Computed values

We ran r2SCAN+rVV10 on a full inhibitor layer of hexanethiol (bound by HexSH → C6H13S* + ½ H2) on bare ruthenium(0001) (1.57 nm² surface unit cell, packing density 5.7 molecules/nm²) and found that its mean d(S-Ru) of the bonds to the surface is 2.37 Å, its average Bader partial charge of the largest surface-bound fragment of a molecule is -0.35 e and its change in the cell's dipole moment from the uninhibited surface (positive if its positive end points outward) is 2.05 e Å.